HSE06 ΔSCF on r²SCAN+rVV10 geometries run on hydroxylated (1̄11) surface of monoclinic HfO₂ with 2.3 terminal and 2.3 bridging OH groups per nm², N atom (in C16H40N4Ta; bonded to H, 2 C and Ta; donating an H bond to O) of reacted Ta(NtBu)(NEt2)3 (turned into C16H40N4Ta (with H from the slab, on O)), areal coverage of 0.57 per square nanometer (remark: its lab check passed, but had no case like this; other products may be lower) finished: N 1s binding energy (referenced to the vacuum level of the adsorbate-free surface, calibrated to one measured line) = 404.51 eV
transition-state theory with Eckart tunneling on ωB97M-V//ωB97X-D3(BJ) run on gas-phase reaction SiHCl₃ + (CH₃)₃CNH₂ → SiHCl₂NHC(CH₃)₃ + HCl (remark: this method missed its lab check on rates) finished: base-10 logarithm of the high-pressure-limit probability of reaction per collision at 100 °C = -10.3, base-10 logarithm of the high-pressure-limit probability of reaction per collision at 200 °C = -9.5, base-10 logarithm of the high-pressure-limit probability of reaction per collision at 300 °C = -8.9, base-10 logarithm of the high-pressure-limit probability of reaction per collision at 400 °C = -8.5
PBEsol on HSE06 geometries run on C in Fd3̄m, Al_C-Al_C complex, Q = +1, S = 1/2, point group ~Cs finished: total net spin on aluminum atoms = 0.05 electrons, total net spin on carbon atoms = 0.95 electrons
HSE06 ΔSCF run on orthorhombic-phase (100) Hf₀.₅Zr₀.₅O₂ on top of a-SiO₂, added N atom (bonded to 1 Si at 1.63 Å, 1 Hf at 2.05 Å and 1 Zr at 2.06 Å; 0.3 Å into the orthorhombic Hf0.5Zr0.5O2 from the interface) at an O vacancy with added N (charge -1; 0.3 Å into the orthorhombic Hf0.5Zr0.5O2 from the interface) in a stack (remark: atoms' shifts narrowly missed their lab check; one small model of the interface; the alloy is an ordered stand-in) finished: core-level N 1s binding energy (from the valence band maximum of orthorhombic Hf0.5Zr0.5O2, calibrated to one measured line) = 392.45 eV
r²SCAN ΔSCF on r²SCAN+rVV10 geometries run on β-Si₃N₄ (0001) surface holding 6.0 F atoms and 6.0 NH species per nm², surface Si atom (bonded to 3 N, and to C of the adsorbate; 1.2 Å below the adsorbate-free surface's top heavy atom) beside reacted HfCp2Me2 (split into C11H13FHf (with F from the slab, with no bond to the surface) and CH3 (on Si)), areal coverage of 0.67 per square nanometer (remark: its lab check passed, but had no case like this; other products may be lower) finished: Si 2p3/2 binding energy (referenced to the vacuum level of the adsorbate-free surface, calibrated to one measured line) = 106.46 eV, Si 2p3/2 binding energy shift relative to the substrate peak = -0.33 eV, initial-state contribution to the Si 2p3/2 core-level shift relative to the substrate peak = -0.50 eV, final-state (screening) contribution to the Si 2p3/2 binding energy shift from the substrate line = 0.17 eV
HSE06 on r²SCAN geometries run on non-crystalline In-Ga oxide of metal composition In:Ga = 2:1, O atom (bonded to 2 In and 1 Ga; 3.82 Å from the defect) at interstitial H (charge -1; as a hydroxyl; nearest metals Ga at 2.5 Å, In at 2.5 Å, In at 2.9 Å, In at 2.9 Å and Ga at 2.9 Å) (remark: such values missed their lab check; a learned potential made the glass; metals trap two of the electrons, and in HSE06 such forms are almost never as stable as charge +1; includes a lasting rearrangement of the glass) finished: ¹⁷O quadrupole coupling constant (C_Q) = 5.30 MHz
r²SCAN+rVV10 on rescaled r²SCAN geometries run on Si1 Ti1 in Pnma, V_Ti–He complex (remark: not checked against measurements) finished: log10 of the vacancy-to-host-atom ratio at which half of the helium is trapped at 100 °C = -38.5, log10 of the vacancy-to-host-atom ratio at which half of the helium is trapped at 400 °C = -21.3, log10 of the vacancy-to-host-atom ratio at which half of the helium is trapped at 800 °C = -13.3
r²SCAN+rVV10 run on Ge•(Si₂Ge) dangling bond near the relaxed Si₀.₅Ge₀.₅(001)/SiO₂ boundary, 0.5 Å into the Si0.5Ge0.5 from interface 2, total charge 0, reaction: Ge• + H2O → Ge-OH + H (remark: one path at one site in one model; the released atom ends up bonded, not free; not checked against measurements) finished: ΔE‡ (forward) = 1.18 eV, E_TS − E_FS = 0.85 eV, reaction energy (negative = exothermic) = 0.33 eV
r²SCAN+rVV10 run on single Mo adatom on the Al_0.75Zn_0.25 top layer of Al(111) (remark: a lower site may have been missed; functionals disagree on its spin; the added element's arrangement is assumed) finished: shortest distance to an Al atom at the transition state of the lowest-barrier hop = 2.50 Å, Δz from the clean surface's topmost atom, at the saddle point of the hop with the lowest activation energy = 1.69 Å, adatom spin moment magnitude (Hirshfeld) at the lowest-barrier hopping saddle point = 3.03 μ_B
r²SCAN on HSE06 geometries run on ordered Hf₀.₅Zr₀.₅O₂ in Pc, Y_Zr, polar orthorhombic phase, Hf and Zr in alternate (001) planes, charge +1, spin 1, about C1 symmetry, nucleus: O with 1 Zr at 2.13 Å, 1 Hf at 2.19 Å and 1 Y at 2.38 Å, with the most spin (remark: a lower, rearranged state exists; in a test radical the isotropic part was over 25% off the all-electron value) finished: ¹⁷O hyperfine coupling (A_xx + A_yy + A_zz)/3 = -40.8 MHz, axial component of the ¹⁷O hyperfine tensor, (A∥ − A_iso)/2 = -51.4 MHz
transition-state theory with Eckart tunneling on PW6B95-D3(BJ)//ωB97X-D3(BJ) run on gas-phase protolysis Pt(CH3)2(cod) + H2O2 → Pt(CH3)(OOH)(cod) + CH4, cod: 1,5-cyclooctadiene (remark: the same calculation in ωB97M-V missed its lab check on rates) finished: log10 of the bimolecular rate constant in cm³/(molecule·s) at 100 °C (high-pressure limit) = -29.9, log10 of the bimolecular rate constant in cm³/(molecule·s) at 200 °C (high-pressure limit) = -26.8, log10 of the bimolecular rate constant in cm³/(molecule·s) at 300 °C (high-pressure limit) = -24.6, log10 of the bimolecular rate constant in cm³/(molecule·s) at 400 °C (high-pressure limit) = -23.1
r²SCAN-D4/SMD//B3LYP-D4 run on aqueous cleavage of the Hf-O bond of Hf(OH)₃-OY(OH)₂(H₂O) (a cluster model of doped or mixed HfO₂) by H₃PO₄, 3 extra explicit H2O, [etchant] = 1 M, incoming ligand coordinates to the metal first (remark: this method missed its lab check; in ωB97M-V/SMD it lies below a neighboring minimum, so is no barrier from that side; includes the metal's uptake of water; the metal may hold too few waters; forms with a further bridge, which can be much lower, were left out) finished: ΔG‡(TS2, H transfer) measured from the separated reactants at 25 °C = -165.9 kJ mol⁻¹